Simulation summary

the reaction AlH(CH3)2* → AlH(CH3)* + CH3* on Al-terminated RuAl(100) precovered with 1.9 tmm per nm², 1.07 nm² cell, tmm: trimethylenemethane by rev-vdW-DF2 → d_TS(Al-C), breaking bond 3.59 Å, magnitude of the TS imaginary frequency with the slab atoms held fixed 83 cm^-1, ΔZPE‡ (forward) -0.01 eV
reaction Al(Me-amd)(C2H5)* → Al(Me-amd)* + C2H5* on Al/Cu-terminated θ-CuAl2(101), Me-amd: N,N'-dimethylacetamidinate by rev-vdW-DF2 → d_TS(Al-C), breaking bond 2.53 Å, magnitude of the TS imaginary frequency with the slab atoms held fixed 67 cm^-1, net Bader charge of the adsorbate at the transition state 0.35 e, ΔZPE‡ (forward) -0.02 eV
the reaction AlCpCl* → AlCl* + (Cp)* on Al-terminated NiAl(100) by rev-vdW-DF2 → d_TS(Al-C), breaking bond 2.68 Å, magnitude of the TS imaginary frequency with the slab atoms held fixed 355 cm^-1, net Bader charge of the adsorbate at the transition state -2.77 e, ΔZPE‡ (forward) -0.06 eV
Al(CH₃)₂Cl(ads) → Al(CH₃)Cl(ads) + CH₃(ads) on Al₃Ta(110) (Al termination, F precoverage 15.1 nm⁻²), A = 1.4 nm² by rev-vdW-DF2 (remark: the layer has a lower arrangement that the search missed; the saddle has no imaginary mode on a rigid slab; the surface itself rearranges; counts from the reactant's rearranged layer; the search may have missed a lower arrangement of the layer; may include a further rebuilding of the surface) → d_TS(Al-C), breaking bond 2.28 Å, net Bader charge of the adsorbate at the transition state 0.17 e, ΔZPE‡ (forward) 0.01 eV
the reaction Al(CH3)3* → Al(CH3)2* + CH3* on Ru(10-15) precovered with 2.4 Me-amd per nm², 1.69 nm² cell, Me-amd: N,N'-dimethylacetamidinate by rev-vdW-DF2 (remark: the barrier may be far too high, as the path may not begin at the reactant's lowest pose) → d_TS(Al-C), breaking bond 2.85 Å, magnitude of the TS imaginary frequency with the slab atoms held fixed 46 cm^-1, net Bader charge of the adsorbate at the transition state 0.32 e, ΔZPE‡ (forward) -0.05 eV
Al(CH₃CH(CH₂)CH₃)I(ads) → AlI(ads) + CH₃CH(CH₂)CH₃(ads) on D0₂₃ ZrAl₃(110) (Al-terminated) by rev-vdW-DF2 → d_TS(Al-C), breaking bond 2.47 Å, magnitude of the TS imaginary frequency with the slab atoms held fixed 38 cm^-1, net Bader charge of the adsorbate at the transition state -0.84 e, ΔZPE‡ (forward) -0.02 eV